CaH2Pd2 (Imm2) / r2SCAN / density ρ 6.75 g cm⁻³ / cohesive energy 3.49 eV atom⁻¹ / electronic density of states at the Fermi level N(EF) 0.186 per eV per atom